Within revTPSS, FeCo2 in Immm is found to have an enthalpy of formation of 0.03 eV/atom.

TcAu2Tl5 in P-1 was studied in r2SCAN, where its enthalpy of formation equals 0.00 eV/atom.

Within r2SCAN, Heusler ScPd2Al in Fm-3m is found to have an enthalpy of formation of -0.97 eV/atom.

Within r2SCAN, SrMn2PtTe6 in C2/m is found to have an enthalpy of formation of -0.64 eV/atom.

Within r2SCAN+rVV10, Pb2S in P4/nmm is found to have an enthalpy of formation of -0.43 eV/atom.

Within r2SCAN, Ba3Mn4Hg2As4 in C2/m is found to have an enthalpy of formation of -0.87 eV/atom.

Within r2SCAN+rVV10, Cu5InSe4 in P21 is found to have an enthalpy of formation of -0.22 eV/atom.

Ti3W4B8 in P42mc was studied in r2SCAN, where its enthalpy of formation equals -0.76 eV/atom.

B2O2S in P1 was studied in r2SCAN+rVV10, where its enthalpy of formation equals -1.85 eV/atom.

BaI2 in Fm-3m was studied in r2SCAN, where its enthalpy of formation equals -2.08 eV/atom. When BaI2 (PbCl2 type, Pnma) is measured, the formation enthalpy is -144 kcal/mol (298 K).

Within r2SCAN+U, Mn2WO6 in P321 is found to have an enthalpy of formation of -2.06 eV/atom.

Within r2SCAN, NbMn6Al6Si8 in C2 is found to have an enthalpy of formation of -0.25 eV/atom.

Within r2SCAN+rVV10, Sn2BiF in P-1 is found to have an enthalpy of formation of -0.88 eV/atom.

Within HSE06, Li7Mn9Rh7O32 in R3m is found to have an enthalpy of formation of -1.60 eV/atom.

Within r2SCAN, YTi4N5 in R-3m is found to have an enthalpy of formation of -1.87 eV/atom.

AuGaZrO4 in P1 was studied in r2SCAN, where its enthalpy of formation equals -2.27 eV/atom.

TiVCrSb3 in P-6c2 was studied in r2SCAN, where its enthalpy of formation equals -0.31 eV/atom.

Cd6BeCoCr16S32 in Pmm2 was studied in r2SCAN, where its enthalpy of formation equals -1.01 eV/atom.

Within HSE06, Lu2AlCr6N9 in R-3 is found to have an enthalpy of formation of -1.01 eV/atom.

Within r2SCAN+rVV10, TiMoO4F2 in P1 is found to have an enthalpy of formation of -2.81 eV/atom.

Rb3Au4In in R3m was studied in r2SCAN, where its enthalpy of formation equals -0.28 eV/atom.

Within r2SCAN, Hf2Mo2N in Fd-3m is found to have an enthalpy of formation of -0.77 eV/atom.

Within r2SCAN, Al2O3 in C2/m is found to have an enthalpy of formation of -3.15 eV/atom. Measurements on Al2O3 (phase not stated) find a formation enthalpy of -400 kcal/mol (thermodynamic measurements).

Within r2SCAN, Sr4Ca2Pb2NF in I4/mmm is found to have an enthalpy of formation of -1.33 eV/atom.

Within r2SCAN, FeGaGe2 in P42/mnm is found to have an enthalpy of formation of 0.17 eV/atom.

Within r2SCAN, Ba3RhAs3 in Pnma is found to have an enthalpy of formation of -1.06 eV/atom.

Within r2SCAN, RbAgSnBi2 in Pnma is found to have an enthalpy of formation of -0.16 eV/atom.

La2NiInO6 in P63/mcm was studied in r2SCAN+U, where its enthalpy of formation equals -2.35 eV/atom.

CaLa2IrO6 in C2/m was studied in r2SCAN, where its enthalpy of formation equals -2.77 eV/atom.

Within r2SCAN, HfGe3 in Cmcm is found to have an enthalpy of formation of -0.21 eV/atom.

Mn3AlC in Pm-3m was studied in PBEsol, where its enthalpy of formation equals -0.20 eV/atom.

Within r2SCAN, Cu2Mg2O3 in Pm is found to have an enthalpy of formation of -1.88 eV/atom.